DFT results

compound, space group, case, functional, remark, result
AlN, -, "Co_Al defect, charge -1, 3 unpaired electrons, no free-carrier scattering, 1e20 defects/cm³, averaged over directions", HSE06 (partly with r2SCAN force constants) + T-matrix and Boltzmann transport, the same calculation in r2SCAN missed its lab check on dopants that give free carriers; the defect's scattering is probably a little low; leaves out scattering by the defect's spin or reorientation, "lattice thermal conductivity (T = 300 K, boundary mean free path Λb = 20 nm) 29.1 W/m·K; lattice thermal conductivity (T = 300 K, boundary mean free path Λb = 100 nm) 60.7 W/m·K; lattice thermal conductivity (T = 300 K, boundary mean free path Λb = 1000 nm) 103 W/m·K"
monoclinic HfO2, -, "As_Hf defect, charge -1, no free-carrier scattering, 1e20 defects/cm³, averaged over directions", r2SCAN + T-matrix and Boltzmann transport, this method missed its lab check on dopants that give free carriers; the host's anharmonic force constants fit less well than usual, lattice thermal conductivity κL at room temperature in the mass-only approximation for defect scattering 12.5 W/m·K
alpha-aluminum(III) oxide, R3̄c, "bismuth replacing aluminum, charge state 0, defect concentration 1×10²⁰ cm⁻³, orientational average", r2SCAN + T-matrix and Boltzmann transport, this method missed its lab check; may not be converged in the phonon mesh, "lattice thermal conductivity (T = 300 K, boundary mean free path Λb = 20 nm) 10.4 W/m·K; lattice thermal conductivity (T = 300 K, boundary mean free path Λb = 100 nm) 15.4 W/m·K; lattice thermal conductivity (T = 300 K, boundary mean free path Λb = 1000 nm) 20.5 W/m·K"
β-Ga2O3, -, "vacancy on O's site, threefold (two tetrahedral Ga neighbors) O site, neutral, averaged over directions", HSE06 (partly with r2SCAN force constants) + T-matrix and Boltzmann transport, the same calculation in r2SCAN missed its lab check; a lower structure may have been missed; this charge state may not be the stable one, "κ_lat(300 K) at a defect concentration of 1×10¹⁷ cm⁻³ 16.2 W/m·K; κph (T = 300 K, n_def = 1 × 10¹⁸ cm⁻³) 16.2 W/m·K; κL at room temperature with 1 × 10¹⁹ defects/cm³ 16.1 W/m·K; phononic thermal conductivity at room temperature with 1 × 10²⁰ defects per cubic centimeter 14.8 W/m·K; κL at room temperature with 1 × 10²¹ defects/cm³ 10.3 W/m·K"
C, #227, "S_C defect, charge +2, no free-carrier scattering, 1e20 defects/cm³", PBEsol (partly with r2SCAN force constants) + T-matrix and Boltzmann transport, "the same calculation in r2SCAN missed its lab check on dopants that give free carriers; from a small supercell, whose images affect the defect strongly", lattice thermal conductivity κL at room temperature in the mass-only approximation for defect scattering 962 W/m·K; lattice thermal conductivity at room temperature with defect scattering from force-constant changes only 1590 W/m·K
zinc-blende AlP, F-43m, "Ti on Al's site, charge +1, no free-carrier scattering, 1e20 defects/cm³", HSE06 (partly with r2SCAN force constants) + T-matrix and Boltzmann transport, the same calculation in r2SCAN missed its lab check on dopants that give free carriers; the defect's scattering is probably a little low, "lattice thermal conductivity (T = 300 K, boundary mean free path Λb = 20 nm) 11.1 W/m·K; lattice thermal conductivity (T = 300 K, boundary mean free path Λb = 100 nm) 23.1 W/m·K; lattice thermal conductivity (T = 300 K, boundary mean free path Λb = 1000 nm) 40.7 W/m·K"
diamond cubic Si, Fd-3m, "interstitial Au, charge +1, no free-carrier scattering", r2SCAN + T-matrix and Boltzmann transport, "this method missed its lab check on dopants that give free carriers; rough, as it's largely extrapolated to long waves; rough, as an atom is too loosely held to be harmonic", κL at room temperature with 1 × 10²¹ defects/cm³ 11.0 W/m·K
ZnInGaO4, R3m, "S on O's site, ordered model, (1 Ga + 3 Zn)-coordinated O site, neutral, 1e20 defects/cm³", r2SCAN + T-matrix and Boltzmann transport, "this method missed its lab check; the real, disordered material conducts heat much less well", lattice thermal conductivity perpendicular to the c axis at room temperature 23.4 W/m·K; lattice contribution to the thermal conductivity in the c direction at room temperature 18.3 W/m·K
4H-SiC, -, "Li_Si defect, 4H polytype, quasi-cubic (k) Si site, charge -3, no free-carrier scattering, averaged over directions", PBEsol (partly with r2SCAN force constants) + T-matrix and Boltzmann transport, the same calculation in r2SCAN missed its lab check on dopants that give free carriers; the defect's scattering is probably a little low, "κ_lat(300 K) at a defect concentration of 1×10¹⁷ cm⁻³ 425 W/m·K; κph (T = 300 K, n_def = 1 × 10¹⁸ cm⁻³) 422 W/m·K; κL at room temperature with 1 × 10¹⁹ defects/cm³ 393 W/m·K; phononic thermal conductivity at room temperature with 1 × 10²⁰ defects per cubic centimeter 266 W/m·K; κL at room temperature with 1 × 10²¹ defects/cm³ 110 W/m·K"
MgO, -, "Fe_i defect, charge +2, 4 unpaired electrons, no free-carrier scattering", r2SCAN + T-matrix and Boltzmann transport, "this method missed its lab check on dopants that give free carriers; the defect's scattering is probably a little low; leaves out scattering by the defect's spin or reorientation; rough, as an atom is too loosely held to be harmonic", "κ_lat(300 K) at a defect concentration of 1×10¹⁷ cm⁻³ 53.7 W/m·K; κph (T = 300 K, n_def = 1 × 10¹⁸ cm⁻³) 53.2 W/m·K; κL at room temperature with 1 × 10¹⁹ defects/cm³ 49.1 W/m·K; phononic thermal conductivity at room temperature with 1 × 10²⁰ defects per cubic centimeter 30.9 W/m·K; κL at room temperature with 1 × 10²¹ defects/cm³ 9.99 W/m·K"
wurtzite BeO, P63mc, "N on O's site, neutral, 1 unpaired electron, 1e20 defects/cm³, averaged over directions", r2SCAN + T-matrix and Boltzmann transport, this method missed its lab check; leaves out scattering by the defect's spin or reorientation, "lattice thermal conductivity (T = 300 K, boundary mean free path Λb = 20 nm) 46.7 W/m·K; lattice thermal conductivity (T = 300 K, boundary mean free path Λb = 100 nm) 106 W/m·K; lattice thermal conductivity (T = 300 K, boundary mean free path Λb = 1000 nm) 170 W/m·K"
zinc-blende GeSi, -, "Ca_Ge defect, ordered model, charge -2, Ca relaxed off the site, no free-carrier scattering", HSE06 (partly with r2SCAN force constants) + T-matrix and Boltzmann transport, "the same calculation in r2SCAN missed its lab check on dopants that give free carriers; from a small supercell, whose images affect the defect strongly; the real, disordered material conducts heat much less well", "κ_lat(300 K) at a defect concentration of 1×10¹⁷ cm⁻³ 131 W/m·K; κph (T = 300 K, n_def = 1 × 10¹⁸ cm⁻³) 120 W/m·K; κL at room temperature with 1 × 10¹⁹ defects/cm³ 79.9 W/m·K; phononic thermal conductivity at room temperature with 1 × 10²⁰ defects per cubic centimeter 32.4 W/m·K"